Simulation summary

Calculations on a surface F atom (bonded to 2 Al; 0.2 Å above the adsorbate-free surface's top heavy atom) beside reacted BCl3 (split into BCl2 (on O) and Cl (on Al)) on a-Al2O3 (7.2 F/nm²) (coverage 0.90 per nm²) with r2SCAN+rVV10 (remark: one small patch, and a learned potential made the glass; the surface is metastable, as it has a lower form; other products may be lower) yield a minimum F–Al bond length of 1.81 Å and a largest bonded F–Al distance of 1.90 Å.
With r2SCAN+rVV10, we obtain for an F atom (bonded to 2 Al and Ru of the surface) of reacted WF6 (split into F4W (on Al and Ru) and 2 × F (on Al and Ru)) on bare RuAl(110) (coverage 1.00 per nm²) (remark: other products may be lower) a distance from F to the nearest surface Al atom of 1.87 Å, a longest F–Al(surf) bond length of 2.00 Å, a F–Ru bond length to the surface of 2.41 Å and a height above the topmost non-hydrogen atom of the adsorbate-free surface of 1.4 Å.